Crystal  Space group  Method  Remark  Spin contribution to the Er magnetic moment [Bohr magnetons]  lab value
hexagonal elemental erbium (Er)  P6_3/mmc  r2SCANh  4f moments left out  0.40  ordered moment 9 μB (hcp, for Er, neutron diffraction)